DFT results

crystal, space group, system, functional, remark, isotropic ²⁹Si hyperfine coupling a [MHz], axial ²⁹Si hyperfine coupling b (A∥ = a + 2b) [MHz]
c-Si, -, "Sb_Si–V_Si pair, charge -2, spin 1/2, about D3d symmetry, nucleus: Si with 4 Si at 2.36 Å, 3.84 Å from the atom with the most spin, mean of 6 alike", HSE06 hybrid DFT, "probably depends on the cell's size; sensitive to the k-mesh; rough, as it's sensitive to the k-mesh; the isotropic part lacks core polarization", -4.36, -0.13
4H-SiC, -, "H_i–H_i pair, 4H polytype, charge -1, spin 1/2, about C1 symmetry, nucleus: Si with 4 C at 1.89 to 1.90 Å and 1 H at 1.90 Å, 1.9 Å from the atom with the most spin", DD-PBE0 on HSE06 geometries, this charge is never the stable one; the isotropic part lacks core polarization, -46.0, 0.85
beta-Si3N4, -, "point defect Ta_i, charge -2, spin 1/2, about C1 symmetry, nucleus: Si with 4 N at 1.83 to 1.93 Å, 2.85 Å from the atom with the most spin", DD-PBE0 on HSE06 geometries, "a lower, rearranged state exists; the isotropic part lacks core polarization", 38.5, 1.42
α-quartz SiO2, P3221, "N on O's site next to interstitial F, charge +1, spin 1/2, about C1 symmetry, nucleus: Si with 3 O at 1.58 Å and 1 N at 1.84 Å, 1.84 Å from the atom with the most spin", DD-PBE0 on HSE06 geometries, the isotropic part lacks core polarization, 27.7, 0.43